Crystal  Space group  Method  ΔE$_{coh}$ (AFQMC − DFT) [eV per atom]
LiRb2Cl3  Cmcm  AFQMC on cohesion (against r2SCAN+rVV10)  -0.02
MgS  F-43m  AFQMC on cohesion (against r2SCAN)  0.00
monoclinic AlPO$_4$  P2$_1$  AFQMC on cohesion (against r2SCAN)  -0.03
CaAgF3  R3c  AFQMC on cohesion (against r2SCAN)  -0.08
trigonal ordered Ga$_{0.5}$Al$_{0.5}$N  P3m1  AFQMC on cohesion (against r2SCAN)  0.07
YTeBr  Pmmn  AFQMC on cohesion (against r2SCAN+rVV10)  -0.05
Sr2TeF2  I4/mmm  AFQMC on cohesion (against r2SCAN+rVV10)  -0.18
hexagonal ZnLiSb  -  AFQMC on cohesion (against r2SCAN)  0.02
orthorhombic CdAsP  I2$_1$2$_1$2$_1$  AFQMC on cohesion (against r2SCAN)  0.01
BaZn2F6  P-31m  AFQMC on cohesion (against r2SCAN)  -0.05
rhombohedral ordered Mg$_{0.5}$Hg$_{0.5}$Te  R3m  AFQMC on cohesion (against r2SCAN+rVV10)  -0.11
trigonal Ca$_2$H$_3$I  P$\bar{3}$m1  AFQMC on cohesion (against r2SCAN+rVV10)  -0.19
half-Heusler CaLiP  -  AFQMC on cohesion (against r2SCAN)  -0.07
hexagonal Be$_3$SrO$_4$  P$\bar{6}$2c  AFQMC on cohesion (against r2SCAN)  -0.12
rhombohedral InNaO$_2$  R$\bar{3}$m  AFQMC on cohesion (against r2SCAN)  0.06
orthorhombic SiSe  Cmc2$_1$  AFQMC on cohesion (against r2SCAN+rVV10)  -0.04